## amorphous In-Ga oxide (In:Ga = 3:1), O atom (bonded to 2 In and 1 Ga at 1.83 to 2.11 Å) (the higher in coupling of 2 such), defect-free, quenched sample 2
HSE06 on r2SCAN geometries results
remark: such values missed their lab check; a learned potential made the glass
NQCC C_Q for ¹⁷O: 6.02 MHz

## amorphous mixed oxide of indium, gallium and zinc in the atomic proportions 3:2:1, O atom (bonded to 2 In, 1 Ga and 1 Zn; 2.67 Å from the defect) at interstitial H (charge -1; as a hydroxyl; nearest metals In at 2.6 Å, In at 2.7 Å, In at 2.9 Å, In at 2.9 Å and Ga at 3.2 Å)
r2SCAN results
remark: such values missed their lab check; a learned potential made the glass; it may ionize in a larger cell; metals trap two of the electrons, and in HSE06 such forms are almost never as stable as charge +1
NQCC C_Q for ¹⁷O: -3.07 MHz
asymmetry parameter η of the electric field gradient tensor: 0.86

## reduced-density amorphous InGaZnO4 (ρ = 5.53 g cm⁻³), O atom (bonded to 3 In and 1 Ga; 3.08 Å from the defect) at interstitial H (charge -1; as a hydroxyl; nearest metals Zn at 2.4 Å, Zn at 2.4 Å, Ga at 2.5 Å, In at 2.9 Å and Ga at 2.9 Å)
LAK on r2SCAN geometries results
remark: such values missed their lab check; a learned potential made the glass; metals trap two of the electrons, and in HSE06 such forms are almost never as stable as charge +1; includes a lasting rearrangement of the glass
NQCC C_Q for ¹⁷O: -2.05 MHz

## amorphous mixed oxide of indium, gallium and zinc in the atomic proportions 1:3:2, O atom (bonded to 1 In, 1 Ga and 2 Zn; 3.97 Å from the defect) at an O vacancy (charge +2; the missing O was bonded to 1 In, 1 Ga and 1 Zn; nearest metals Zn at 2.4 Å, In at 2.9 Å, Ga at 3.2 Å, Ga at 3.3 Å and Ga at 3.4 Å)
r2SCAN results
remark: such values missed their lab check; a learned potential made the glass
NQCC C_Q for ¹⁷O: -2.25 MHz
asymmetry parameter η of the electric field gradient tensor: 0.09

## indium gallium oxide (amorphous, 2 In per 1 Ga), O atom (bonded to 2 In and 1 Ga; 3.00 Å from the defect) at an O vacancy (charge +2; the missing O was bonded to 3 In and 1 Ga; nearest metals In at 2.1 Å, Ga at 2.1 Å, In at 2.4 Å, In at 2.7 Å and Ga at 3.1 Å)
LAK on r2SCAN geometries results
remark: such values missed their lab check; a learned potential made the glass
NQCC C_Q for ¹⁷O: 4.27 MHz

## amorphous In-Ga-Zn oxide (In:Ga:Zn = 2:2:1), O atom (bonded to 1 In, 1 Ga and 2 Zn at 1.87 to 2.36 Å), defect-free, quenched sample 7
HSE06 on r2SCAN geometries results
remark: such values missed their lab check; a learned potential made the glass
NQCC C_Q for ¹⁷O: 2.18 MHz

## indium zinc oxide (amorphous, 5 In per 1 Zn), O atom (bonded to 4 In; 2.73 Å from the defect) at interstitial H (charge -1; as a hydroxyl; nearest metals In at 2.4 Å, In at 2.6 Å, In at 2.6 Å, In at 2.9 Å and In at 3.0 Å)
HSE06 on r2SCAN geometries results
remark: such values missed their lab check; a learned potential made the glass; it may ionize in a larger cell; metals trap two of the electrons, and in HSE06 such forms are almost never as stable as charge +1; includes a lasting rearrangement of the glass
NQCC C_Q for ¹⁷O: -2.18 MHz

## indium gallium oxide (amorphous, 1 In per 1 Ga), O atom (bonded to 2 In and 1 Ga; 2.60 Å from the defect) at interstitial H (charge -1; as H on metal; nearest metals Ga at 1.6 Å, In at 1.8 Å, Ga at 3.3 Å, In at 3.3 Å and In at 3.5 Å)
r2SCAN results
remark: such values missed their lab check; a learned potential made the glass; usually not the lowest form at this charge; includes a lasting rearrangement of the glass
NQCC C_Q for ¹⁷O: 5.94 MHz
asymmetry parameter η of the electric field gradient tensor: 0.31

## amorphous In-Ga-Zn oxide (In:Ga:Zn = 1:1:2), O atom (bonded to 2 Ga and 1 Zn; 2.60 Å from the defect) at interstitial H (charge -1; as H on metal; nearest metals Zn at 1.8 Å, In at 1.9 Å, Zn at 2.9 Å, Ga at 3.0 Å and Zn at 3.2 Å)
LAK on r2SCAN geometries results
remark: such values missed their lab check; a learned potential made the glass; usually not the lowest form at this charge
NQCC C_Q for ¹⁷O: 5.12 MHz

## amorphous mixed oxide of indium, gallium and zinc in the atomic proportions 2:1:3, O atom (bonded to 2 In, 1 Ga and 1 Zn; 3.79 Å from the defect) at an O vacancy holding one H (charge -1; as H on metal; the missing O was bonded to 1 In and 2 Zn; nearest metals Zn at 1.9 Å, Zn at 2.2 Å, In at 2.4 Å, In at 2.8 Å and Zn at 3.1 Å)
LAK on r2SCAN geometries results
remark: such values missed their lab check; a learned potential made the glass; it may ionize in a larger cell; metals trap two of the electrons, and in HSE06 such forms are almost never as stable as charge +1
NQCC C_Q for ¹⁷O: 3.21 MHz

## amorphous Ga2O3 (a-Ga2O3), O atom (bonded to 3 Ga; 3.52 Å from the defect) (the higher in coupling of 2 such) at an O vacancy (charge +2; the missing O was bonded to 3 Ga; nearest metals Ga at 1.9 Å, Ga at 2.0 Å, Ga at 2.1 Å, Ga at 2.7 Å and Ga at 2.9 Å)
r2SCAN results
remark: such values missed their lab check; a learned potential made the glass
NQCC C_Q for ¹⁷O: 5.83 MHz
asymmetry parameter η of the electric field gradient tensor: 0.53

## amorphous mixed oxide of indium, gallium and zinc in the atomic proportions 1:1:4, O atom (bonded to 1 Ga and 3 Zn; 2.79 Å from the defect) at an O vacancy holding one H (charge -1; as H on metal; the missing O was bonded to 1 In and 3 Zn; nearest metals Ga at 1.5 Å, In at 1.8 Å, Zn at 2.5 Å, Zn at 2.6 Å and Zn at 3.3 Å)
r2SCAN results
remark: such values missed their lab check; a learned potential made the glass; metals trap two of the electrons, and in HSE06 such forms are almost never as stable as charge +1
NQCC C_Q for ¹⁷O: 2.73 MHz
asymmetry parameter η of the electric field gradient tensor: 0.37

## amorphous mixed oxide of indium, gallium and zinc in the atomic proportions 10:1:1, O atom (bonded to 2 In and 1 Ga; 3.44 Å from the defect) at an O vacancy holding two H (charge +2; as one H on metal and a hydroxyl; the missing O was bonded to 3 In; nearest metals In at 1.8 Å, In at 2.3 Å, In at 2.3 Å, In at 3.2 Å and In at 3.6 Å)
LAK on r2SCAN geometries results
remark: such values missed their lab check; a learned potential made the glass
NQCC C_Q for ¹⁷O: 5.72 MHz

## amorphous mixed oxide of indium, gallium and zinc in the atomic proportions 1:3:6, O atom (bonded to 2 Ga and 1 Zn; 3.16 Å from the defect) at an O vacancy holding two H (charge 0; as two H on metals; the missing O was bonded to 1 In, 1 Ga and 1 Zn; nearest metals Ga at 2.2 Å, Zn at 2.2 Å, In at 2.3 Å, Zn at 3.3 Å and Zn at 3.5 Å)
HSE06 on r2SCAN geometries results
remark: such values missed their lab check; a learned potential made the glass
NQCC C_Q for ¹⁷O: 5.08 MHz

## amorphous Ga-Zn oxide (Ga:Zn = 2:1), O atom (bonded to 3 Ga; 3.05 Å from the defect) at an O vacancy (charge 0; the missing O was bonded to 2 Ga and 1 Zn; nearest metals Ga at 1.5 Å, Ga at 1.7 Å, Zn at 2.2 Å, Ga at 3.2 Å and Ga at 3.3 Å)
LAK on r2SCAN geometries results
remark: such values missed their lab check; a learned potential made the glass
NQCC C_Q for ¹⁷O: 4.92 MHz

## indium zinc oxide (amorphous, 1 In per 3 Zn), O atom (bonded to 1 In and 3 Zn; 2.74 Å from the defect) at interstitial H (charge -1; as H on metal; nearest metals Zn at 1.6 Å, Zn at 1.9 Å, In at 2.7 Å, Zn at 2.9 Å and Zn at 2.9 Å)
HSE06 on r2SCAN geometries results
remark: such values missed their lab check; a learned potential made the glass; usually not the lowest form at this charge; includes a lasting rearrangement of the glass
NQCC C_Q for ¹⁷O: -2.95 MHz

## amorphous mixed oxide of indium, gallium and zinc in the atomic proportions 2:1:2, O atom (bonded to 4 In; 3.58 Å from the defect) at an O vacancy holding one H (charge -1; as H on metal; the missing O was bonded to 3 In; nearest metals In at 2.1 Å, In at 2.1 Å, In at 2.2 Å, Ga at 3.3 Å and In at 3.3 Å)
r2SCAN results
remark: such values missed their lab check; a learned potential made the glass; metals trap two of the electrons, and in HSE06 such forms are almost never as stable as charge +1
NQCC C_Q for ¹⁷O: -2.71 MHz
asymmetry parameter η of the electric field gradient tensor: 0.50

## indium zinc oxide (amorphous, 2 In per 1 Zn), O atom (bonded to 3 In and 1 Zn at 2.03 to 2.23 Å), melt-quench model no. 2, without defects
r2SCAN with semicore states results
remark: such values missed their lab check; a learned potential made the glass
NQCC C_Q for ¹⁷O: 3.01 MHz

## gallium zinc oxide (amorphous, 1 Ga per 1 Zn), O atom (bonded to 3 Ga; 3.63 Å from the defect) at interstitial H (charge -1; as H on metal; nearest metals Zn at 1.7 Å, Zn at 1.8 Å, Ga at 2.5 Å, Zn at 3.1 Å and Ga at 3.3 Å)
HSE06 on r2SCAN geometries results
remark: such values missed their lab check; a learned potential made the glass; usually not the lowest form at this charge
NQCC C_Q for ¹⁷O: 5.56 MHz

## amorphous In2O3, O atom (bonded to 4 In; 3.80 Å from the defect) at interstitial H (charge -1; as H on metal; nearest metals In at 2.0 Å, In at 2.0 Å, In at 2.6 Å, In at 2.8 Å and In at 3.4 Å)
HSE06 on r2SCAN geometries results
remark: such values missed their lab check; a learned potential made the glass; usually not the lowest form at this charge
NQCC C_Q for ¹⁷O: 2.98 MHz

## amorphous mixed oxide of indium, gallium and zinc in the atomic proportions 2:1:1, O atom (bonded to 3 In and 1 Zn; 3.45 Å from the defect) at an O vacancy (charge +2; the missing O was bonded to 2 In, 1 Ga and 1 Zn; nearest metals Zn at 2.2 Å, Ga at 2.4 Å, In at 2.4 Å, In at 2.6 Å and Zn at 3.5 Å)
LAK on r2SCAN geometries results
remark: such values missed their lab check; a learned potential made the glass
NQCC C_Q for ¹⁷O: 2.07 MHz

## gallium zinc oxide (amorphous, 5 Ga per 1 Zn), O atom (bonded to 2 Ga and 1 Zn; 3.06 Å from the defect) at an O vacancy holding one H (charge -1; as H on metal; the missing O was bonded to 3 Ga; nearest metals Ga at 1.5 Å, Ga at 1.7 Å, Ga at 1.9 Å, Ga at 3.3 Å and Ga at 3.5 Å)
HSE06 on r2SCAN geometries results
remark: such values missed their lab check; a learned potential made the glass; metals trap two of the electrons, and in HSE06 such forms are almost never as stable as charge +1
NQCC C_Q for ¹⁷O: 5.39 MHz

## indium zinc oxide (amorphous, 1 In per 2 Zn), O atom (bonded to 1 In and 2 Zn; 3.40 Å from the defect) at an O vacancy holding one H (charge +1; as H on metal; the missing O was bonded to 2 In and 2 Zn; nearest metals Zn at 2.0 Å, Zn at 2.1 Å, In at 2.1 Å, In at 2.4 Å and Zn at 3.4 Å)
r2SCAN results
remark: such values missed their lab check; a learned potential made the glass
NQCC C_Q for ¹⁷O: 4.91 MHz
asymmetry parameter η of the electric field gradient tensor: 0.41

## amorphous mixed oxide of indium, gallium and zinc in the atomic proportions 1:4:1, O atom (bonded to 1 In, 2 Ga and 1 Zn at 1.93 to 2.35 Å), melt-quench model no. 2, without defects
HSE06 on r2SCAN geometries results
remark: such values missed their lab check; a learned potential made the glass
NQCC C_Q for ¹⁷O: -2.12 MHz